Computed values

Q: What does SevenNet-l3i5 (machine-learned potential) give for Pb3Tl2O5F2 (I4/mmm)?
A: The volume is 17.5 Å3/atom.